Calculated properties

Q: What does BEEF-vdW give for Ta$_{3}$Zr$_{2}$CN$_{4}$ in P3m1?
A: The enthalpy of formation is -0.96 eV per atom.

Q: What does r2SCAN give for Cu2ZnSnS4 in C2?
A: The calculated bandgap is 0.51 eV.

Task: estimate the LDA result for Pt$_{2}$NiZn in I4/mmm (no spin).
Answer: electronic density of states near the Fermi level (within about 0.4 eV) 1.208 states/eV per atom

Q: What does mBEEF give for NbW$_{2}$O$_{6}$ in P4$_{2}$/mnm (remark: doubtful: it includes the strain energy of another functional's geometry)?
A: The enthalpy of formation is -2.16 eV per atom.

Task: estimate the HSE06 result for Sr$_{3}$NbFe$_{2}$S$_{9}$ in P$\bar{3}$m1.
Answer: electronic density of states near the Fermi level (within about 0.4 eV) 0.252 states/eV per atom, spin polarization near E$_{F}$ -11.96 % and maximum site-projected spin moment 3.638 Bohr magnetons

Task: estimate the PBEsol result for FeRu5Si4 in P4/mmm (remark: not the ground state).
Answer: θ$_{D}$^el 502.1 K

Q: What does PBEsol give for Y$_{4}$Ag$_{3}$In in P4/mmm?
A: The enthalpy of formation is -0.40 eV per atom.

Task: estimate the PBEsol result for MnFe$_{3}$Ni$_{12}$ in P4/mmm (+1% uniaxial strain along [110], other dimensions held).
Answer: magnetic moment per atom 1.21 μ_B/atom